DFT (r2SCAN) run on Sr-Mg-Rh compound SrMg2Rh (R3m), (11-20) surface, 4.6 Å thin film finished: average DOS within approximately ±0.2 eV of the Fermi level = 0.491 states/eV per atom
DFT (LDA) run on palladium gold indium antimonide (Pd6Au3In2Sb) (Immm), (001) surface, 19.3 Å thin film finished: average DOS within approximately ±0.2 eV of the Fermi level = 0.457 states/eV per atom
r²SCAN+rVV10 run on As1 Mn1 S4 (C2/m), sheet, thickness of 2 layers finished: average DOS within approximately ±0.2 eV of the Fermi level = 0.163 states/eV per atom, spin polarisation of the electronic states near the Fermi level = -4.59 %, largest local magnetic moment (spin contribution) = 2.795 μB
BEEF-vdW run on LaZnRhGe2 (I-4m2), (100) surface, 6.2 Å film finished: average DOS within approximately ±0.2 eV of the Fermi level = 0.697 states/eV per atom
DFT (r2SCAN) run on Ti-Ni-Al compound Ti5Ni6Al (Immm), (001) surface, 6.0 Å thin film finished: average DOS within approximately ±0.2 eV of the Fermi level = 0.775 states/eV per atom
DFT (PBEsol) run on Co4InS8 (F-43m), (001) surface, 14.4 Å film finished: average DOS within approximately ±0.2 eV of the Fermi level = 0.514 states/eV per atom
hybrid DFT (HSE06) run on Au4InSnSb2 (I4/mmm), (100) surface, 11.3 Å film (remark: doubtful) finished: average DOS within approximately ±0.2 eV of the Fermi level = 0.364 states/eV per atom
DFT (PBEsol) run on Ti-Pd-In compound Ti3Pd4In2 (P-3m1) finished: average DOS within approximately ±0.2 eV of the Fermi level = 0.821 states/eV per atom, spin polarisation of the electronic states near the Fermi level = 7.18 %, Voigt–Reuss–Hill shear modulus = 25.88 GPa, E_VRH = 73.51 GPa, elastic constant C11 = 240.2 GPa, elastic constant C12 = 128.1 GPa
r²SCAN+SOC run on scandium platinum copper germanide (Sc3Pt3CuGe2) (P-62m), (10-10) surface, 22.7 Å thin film finished: average DOS within approximately ±0.2 eV of the Fermi level = 0.529 states/eV per atom
OFR2 run on Sr-Au-Ga-Sn compound SrAu2Ga2Sn, (11-20) film, thickness ≈ 9 Å, Cd substituted for the outermost Au finished: average DOS within approximately ±0.2 eV of the Fermi level = 0.403 states/eV per atom
DFT (r2SCAN) run on Ca-Au-Ag-In compound Ca3Au2AgIn3 (P-62m) (remark: doubtful) finished: average DOS within approximately ±0.2 eV of the Fermi level = 0.492 states/eV per atom
DFT (r2SCAN) run on Ru-Pt compound RuPt8 (I4/mmm), (110) surface, 17.6 Å thin film finished: average DOS within approximately ±0.2 eV of the Fermi level = 1.700 states/eV per atom
r²SCAN+rVV10 run on Mn-Fe-Pt-Ni compound Mn2Fe3Pt2Ni3 (P4mm), (110) surface, 7.3 Å thin film (remark: not the ground state) finished: average DOS within approximately ±0.2 eV of the Fermi level = 0.622 states/eV per atom, spin polarisation of the electronic states near the Fermi level = -55.82 %, largest local magnetic moment (spin contribution) = 4.453 μB
HISS run on Ru3CuAl2 (P-3m1), (11-20) surface, 6.3 Å film finished: average DOS within approximately ±0.2 eV of the Fermi level = 0.646 states/eV per atom
DFT (PBEsol) run on yttrium copper arsenide (Y2CuAs2), (11-20) film, thickness ≈ 8 Å, indices referred to the ordered cell, Li substituted for the outermost Cu finished: average DOS within approximately ±0.2 eV of the Fermi level = 0.490 states/eV per atom
hybrid DFT (HSE06) run on Mg-Zr-Pd-Zn compound MgZrPdZn (F-43m), (110) surface, 9.2 Å thin film finished: average DOS within approximately ±0.2 eV of the Fermi level = 0.471 states/eV per atom
DFT (r2SCAN) run on Nb-Cu-Zn compound NbCu2Zn3 (P4/mmm), (110) surface, 4.0 Å thin film finished: average DOS within approximately ±0.2 eV of the Fermi level = 0.547 states/eV per atom
vdW-DF2 run on (100)-oriented iron platinum surface (C2/m), 8.6 Å thin film finished: average DOS within approximately ±0.2 eV of the Fermi level = 0.860 states/eV per atom, spin polarisation of the electronic states near the Fermi level = -62.66 %, largest local magnetic moment (spin contribution) = 3.010 μB
DFT (r2SCAN) run on yttrium tungsten oxide (YWO4) (Cmmm), (010) surface, 6.9 Å thin film finished: average DOS within approximately ±0.2 eV of the Fermi level = 0.647 states/eV per atom
DFT (r2SCAN) run on SnGe2 (I-4m2) finished: average DOS within approximately ±0.2 eV of the Fermi level = 0.029 states/eV per atom
DFT (PBEsol) run on CrNi5 (P-62m) finished: average DOS within approximately ±0.2 eV of the Fermi level = 1.495 states/eV per atom, spin polarisation of the electronic states near the Fermi level = 0.18 %, Voigt–Reuss–Hill shear modulus = 88.97 GPa, E_VRH = 238.1 GPa, elastic constant C11 = 395.0 GPa, elastic constant C12 = 194.0 GPa
optB88-vdW run on Y-Au-Ag-Al compound YAuAgAl (F-43m) finished: average DOS within approximately ±0.2 eV of the Fermi level = 0.394 states/eV per atom, Fermi velocity averaged over the Fermi surface = 6.873 10⁵ m/s
r²SCAN+SOC run on tantalum molybdenum carbide (Ta3Mo3C4) (P4mm), (110) surface, 4.4 Å thin film finished: average DOS within approximately ±0.2 eV of the Fermi level = 0.365 states/eV per atom
r²SCAN+rVV10 run on V4Cr (R-3m), (10-11) surface, 3.4 Å film finished: average DOS within approximately ±0.2 eV of the Fermi level = 1.039 states/eV per atom